Calculated properties

bare Si(100) slab with p(2×2) dimer buckling, Mo atom (bonded to 2 O and 2 Cl) of intact adsorbed MoO2Cl2, θ = 0.85 nm⁻²
functional: r²SCAN ΔSCF on r²SCAN+rVV10 geometries
remark: not checked against measurements; at best metastable, as a reacted form is lower; about the mean of a spin-split line; less sure for a transition metal in a compound
initial-state Mo 3d5/2 binding-energy shift vs. Mo bound to 2 O and 2 Cl in MoO2Cl2(g): -0.96 eV

bare (110)-oriented surface of rutile-structured TiO2, Mo atom (in ClMoO2; bonded to 2 O and Cl, and to O of the surface) of reacted MoO2Cl2 (split into ClMoO2 (on O and Ti) and Cl (on Ti)), θ = 0.87 nm⁻²
functional: r²SCAN ΔSCF on r²SCAN+rVV10 geometries
remark: not checked against measurements; other products may be lower; less sure for a transition metal in a compound
initial-state Mo 3d5/2 binding-energy shift vs. Mo bound to 2 O and 2 Cl in MoO2Cl2(g): 0.48 eV

GaN(10-10) with one NH2 on each surface Ga atom and one H on each surface N atom, Mo atom (bonded to 2 O and 2 Cl, and to 2 N of the surface) of intact adsorbed MoO2Cl2, θ = 1.01 nm⁻²
functional: r²SCAN ΔSCF on r²SCAN+rVV10 geometries
remark: not checked against measurements; less sure for a transition metal in a compound
initial-state Mo 3d5/2 binding-energy shift vs. Mo bound to 2 O and 2 Cl in MoO2Cl2(g): -1.68 eV